compound & space group & functional & remark & highest Γ-point phonon frequency [cm⁻¹] \\
\hline
monoclinic La3Rh4Ga2 & C2/m & PBEsol & without LO-TO splitting & 237 \\
tetragonal CaTaIr & P4/nmm & PET-MAD-S 1.6 (machine-learned potential) & without LO-TO splitting & 207 \\
orthorhombic Hg4ZnSe4Te & Imm2 & PET-OMAD-S (machine-learned potential) & without LO-TO splitting & 191 \\
tetragonal Co4NiAl5 & P4/mmm & PBEsol & without LO-TO splitting & 411 \\
tetragonal ScAg2Zn & P4mm & PET-OMAD-S (machine-learned potential) & without LO-TO splitting & 205 \\
tetragonal Pd2AuCu3 & P4/mmm & PBEsol & without LO-TO splitting & 221 \\
rhombohedral Zn5Se3Te2 & R3m & Stillinger-Weber (force field) & without LO-TO splitting & 323 \\
orthorhombic KSnBr3 & Cmcm & PET-OMAD-S (machine-learned potential) & without LO-TO splitting & 143 \\
Ta4W3 & Cm & EAM (force field) & without LO-TO splitting & 189 \\
trigonal PdPtGe & P3m1 & PBEsol & without LO-TO splitting & 238 \\
triclinic ZrS2IBr & P-1 & rev-vdW-DF2 & without LO-TO splitting & 512 \\
rhombohedral Sc2SiTe & R-3m & PET-MAD-S 1.6 (machine-learned potential) & without LO-TO splitting & 319 \\
monoclinic Pd3Zn2O8 & C2/m & PBEsol & without LO-TO splitting & 651 \\
rhombohedral Ta2Cr2O11 & R-3m & rVV10 & without LO-TO splitting & 1034 \\
Ta5Mn4Fe & P4/mmm & r²SCAN & without LO-TO splitting & 307 \\
orthorhombic SrPd5Bi2 & Immm & MACE-MPA-0 (machine-learned potential) & without LO-TO splitting & 163 \\
tetragonal Y4Au3Zn & P4/mmm & PET-OMat-S (machine-learned potential) & without LO-TO splitting & 156 \\
trigonal Nb5Mo4 & P-3m1 & PBEsol & without LO-TO splitting & 249 \\
hexagonal MnFe2Co & P-6m2 & PBEsol & without LO-TO splitting & 317 \\
half-Heusler TiRhSb & F-43m & PET-MAD-S 1.6 (machine-learned potential) & without LO-TO splitting & 231 \\
Pd3Ag2Sn & P2/m & PBEsol & without LO-TO splitting & 207 \\
monoclinic CsAsF4 & C2 & PBEsol & without LO-TO splitting & 604 \\
monoclinic B5As3Sb2 & C2 & PET-MAD-S 1.6 (machine-learned potential) & without LO-TO splitting & 662 \\
orthorhombic AuCu3 & Pmmm & PBEsol & without LO-TO splitting & 233 \\
tetragonal MnRu5Ga4 & P4/mmm & PBEsol & without LO-TO splitting & 290 \\
hexagonal Y3Cu2In3 & P-62m & PET-OMat-S (machine-learned potential) & without LO-TO splitting & 153 \\
tetragonal SrCo2GeP & I4mm & PET-OMat-S (machine-learned potential) & without LO-TO splitting & 377 \\
triclinic Mg5Rh4Ga2 & P-1 & PBEsol & without LO-TO splitting & 329 \\
tetragonal TiNbPdZn & P4mm & PBEsol & without LO-TO splitting & 253 \\
tetragonal TiAg4 & I4/m & SevenNet-l3i5 (machine-learned potential) & without LO-TO splitting & 175 \\
HgZnSe2 & Cm & PBEsol & without LO-TO splitting & 215 \\
trigonal NaLiBe2P2 & P-3m1 & r²SCAN & without LO-TO splitting & 675 \\